Simulation summary

HSE06 gives Sn5GeSe12 (C2) a calculated band gap E_g of 2.3 eV.

optB86b-vdW gives Nb5Te (Cmmm) a N(E) within ~0.4 eV of E_F of 0.813 states/eV per atom.